Calculated properties

MgAu8Al2 (110) (C2/m), d_slab = 7.7 Å | DFT (LDA) (remark: doubtful) | density of states within about 0.2 eV of the Fermi level 0.293 states/eV per atom
BaPdNiGa (R3m), (11-20) surface, 4.3 Å film | DFT-PBEsol (remark: doubtful) | density of states within about 0.2 eV of the Fermi level 0.782 states/eV per atom
Hf4CuGa (101) (P4/mcc), d_slab = 6.1 Å | optB88-vdW | density of states within about 0.2 eV of the Fermi level 1.128 states/eV per atom
Ti7Mn2 (C2/m) | DFT-PBEsol | density of states within about 0.2 eV of the Fermi level 1.058 states/eV per atom | shear modulus (Hill average) 56.23 GPa | Young's modulus (Hill average) 148.4 GPa | Poisson's ratio (Hill average) 0.320 | longitudinal speed of sound in a polycrystal 6.209 km/s | transverse speed of sound in a polycrystal 3.195 km/s
NaNiO2 (Pmmn), (010) surface, 4.5 Å film | DFT-PBEsol | density of states within about 0.2 eV of the Fermi level 0.702 states/eV per atom
ZnInGa, (001)-oriented slab, ≈12-Å-thick layer with the outermost Ga substituted by Cd, indices in the ordered crystal's lattice basis | DFT-PBEsol (remark: doubtful) | density of states within about 0.2 eV of the Fermi level 0.414 states/eV per atom
Sr2CuGe2 (C2/m), (001) surface, 9.9 Å film | DFT-HSE06 | density of states within about 0.2 eV of the Fermi level 0.626 states/eV per atom
NbNiAs (100) (Pnma), d_slab = 6.2 Å | DFT-HSE06 | density of states within about 0.2 eV of the Fermi level 0.378 states/eV per atom
Sr4Ag (Fdd2), (010) surface, 11.3 Å film | EV93 | density of states within about 0.2 eV of the Fermi level 1.032 states/eV per atom
Ag2In3 (100) (P4/mbm), d_slab = 11.2 Å | DFT-r2SCAN | density of states within about 0.2 eV of the Fermi level 0.359 states/eV per atom
Au5In (P2/m) | vdW-DF3-opt1 | density of states within about 0.2 eV of the Fermi level 0.301 states/eV per atom
Au2Ag7 (10-10) (P-62m), d_slab = 6.9 Å | DFT-HSE06 (remark: doubtful) | density of states within about 0.2 eV of the Fermi level 0.275 states/eV per atom